Simulation summary

Pt(OH)₆²⁻ (aq), octahedral coordination, spin singlet
functional: ωB97M-V/SMD//B3LYP-D4 with no outer waters
net atomic charge of platinum from intrinsic atomic orbitals: 1.72 e
average IAO charge per hydroxide ligand: -0.62 e
IAO partial charge of the most positively charged hydrogen atom: 0.368 e